crystal	symmetry	theory	remark	highest Γ-point phonon frequency [cm⁻¹]
MnCoSi	No. 189	MACE-MPA-0 (machine-learned potential)	without LO-TO splitting	407
TiMoN2	No. 166	MACE-MPA-0 (machine-learned potential)	without LO-TO splitting	454
AuCd2InSe4	No. 121	PET-OMAD-S+D3(BJ) (machine-learned potential)	without LO-TO splitting	210
SnPd2SbBi2	No. 8	DFT (PBEsol)	without LO-TO splitting	140